Simulation summary

zircon (ZrSiO$_4$), diffusion of interstitial F, path: the lowest for long-range travel along one line, charge +1 by r2SCAN (remark: a rival form or path lies close; not checked against measurements) → lowest eigenvalue of the saddle-point elastic dipole tensor relative to the orientation-averaged ground state (positive for lattice expansion) -11.9 eV, second-largest eigenvalue of the migration dipole tensor P$_{sad}$ − ⟨P$_{gs}$⟩, ground state averaged over its orientations, positive sign for dilation -5.2 eV, max. principal value of the migration dipole tensor, transition state minus orientational average of the ground state (> 0 for expansion) 2.6 eV
rutile GeO2 (space group P42/mnm), Mo migration by the interstitial mechanism, path: the lowest for long-range travel along one line, charge +2 by HSE06 (remark: a rival form or path lies close; the supercell may bias an open shell's anisotropy; not checked against measurements) → lowest eigenvalue of the saddle-point elastic dipole tensor relative to the orientation-averaged ground state (positive for lattice expansion) -25.8 eV, second-largest eigenvalue of the migration dipole tensor P$_{sad}$ − ⟨P$_{gs}$⟩, ground state averaged over its orientations, positive sign for dilation -10.6 eV, max. principal value of the migration dipole tensor, transition state minus orientational average of the ground state (> 0 for expansion) 5.8 eV
wurtzite zinc oxide (space group P6$_3$mc), diffusion of interstitial Pd, path: the lowest for long-range travel within one plane, charge +1 by HSE06 (remark: a rival form or path lies close; the supercell may bias an open shell's anisotropy; not checked against measurements) → lowest eigenvalue of the saddle-point elastic dipole tensor relative to the orientation-averaged ground state (positive for lattice expansion) -3.3 eV, second-largest eigenvalue of the migration dipole tensor P$_{sad}$ − ⟨P$_{gs}$⟩, ground state averaged over its orientations, positive sign for dilation -1.3 eV, max. principal value of the migration dipole tensor, transition state minus orientational average of the ground state (> 0 for expansion) 5.8 eV